r2SCAN+rVV10//rev-vdW-DF2 gives the reaction AlH2(dmap)* → AlH(dmap)* + H* on Al/Ni-terminated NiAl(110) (dmap: 1-dimethylamino-2-propoxide) (remark: the same calculation in rev-vdW-DF2 missed its lab check; the top lies below the separated reactants or products) a forward activation barrier from the adsorbed reactant of -0.08 eV and a TS energy vs. gas-phase reactant of -2.59 eV.
rev-vdW-DF2 predicts that the reaction CH3C(CH)C(CH2)CH2* → CH3C(C)C(CH2)CH2* + H* on Ru(10-15) (remark: this method missed its lab check) has a forward activation barrier from the adsorbed reactant of 0.16 eV.
RPBE//rev-vdW-DF2 predicts that the reaction Ir(acac)3* → Ir(CH3C(O)CC(CH3)O)(acac)2* + H* on Ir(111) precovered with 15.5 Si per nm² (1.61 nm² cell, acac: acetylacetonate) (remark: the reactant is unbound in this method, so this means little) has a forward activation barrier from the adsorbed reactant of 2.72 eV.
RPBE//rev-vdW-DF2 gives the reaction Ti(cyclo[CCHCHCHCH])(Cp)* → Ti(Cp)* + cyclo[CCHCHCHCH]* on Si-terminated C54-TiSi2(111) a forward activation barrier from the adsorbed reactant of 0.83 eV.
r2SCAN+rVV10//rev-vdW-DF2 gives AlCl3* dissociation to AlCl2* + Cl* at the (211) surface of rhodium (remark: the same calculation in rev-vdW-DF2 missed its lab check; it probably has a faster way to split; the slab's lower magnetic state isn't used) a forward activation barrier from the adsorbed reactant of 0.02 eV and a TS energy vs. gas-phase reactant of -3.52 eV.
RPBE//rev-vdW-DF2 gives Mo(CH2CHCH2)* dissociation to Mo(CH2CCH2)* + H* at the (111) surface of molybdenum a forward activation barrier from the adsorbed reactant of 1.00 eV.
optB88-vdW//rev-vdW-DF2 gives Zr(CH2)(CH3)_ad → Zr(CH3)_ad + CH2_ad on ZrSi2(021) (Si-term., c < a < b) (remark: the same calculation in rev-vdW-DF2 missed its lab check; the barrier may be too low, as DFT didn't follow the whole path) a forward activation barrier from the adsorbed reactant of 1.12 eV.
r2SCAN+rVV10//rev-vdW-DF2 predicts that the reaction Ta(N(CH3)2)5(NH3)* → Ta(N(CH3)2)5* + NH3* on N-terminated ε-TaN(10-11) (remark: the same calculation in rev-vdW-DF2 missed its lab check) has a forward activation barrier from the adsorbed reactant of 0.07 eV.
optB88-vdW//rev-vdW-DF2 predicts that cleavage of hydrogen from surface-bound CH3CC, with CH2CC and H both staying adsorbed, on tetragonal MoSi2(112) terminated by silicon (remark: the same calculation in rev-vdW-DF2 missed its lab check; the surface itself rearranges) has a forward activation barrier from the adsorbed reactant of 1.71 eV.
rev-vdW-DF2 gives transfer of one H atom from adsorbed cyclo[CCHCHCHCH] to the surface, giving cyclo[CCCHCHCH]*, on the aluminum-terminated (100) facet of RuAl (remark: this method missed its lab check) a forward activation barrier from the adsorbed reactant of 1.63 eV.
RPBE//rev-vdW-DF2 predicts that the reaction Ir(cyclo[CCHCHCHCH])(C2H4)2* → Ir(C2H4)2* + cyclo[CCHCHCHCH]* on Si-terminated IrSi(011) (axes b < a < c) has a forward activation barrier from the adsorbed reactant of 0.70 eV.
r2SCAN+rVV10//rev-vdW-DF2 gives the reaction MoO(NH)(OH)* → MoO2(NH)* + H* on Mo/N-terminated β-Mo2N(001) (remark: the same calculation in rev-vdW-DF2 missed its lab check; the program warned about an electronic state) a forward activation barrier from the adsorbed reactant of 0.85 eV.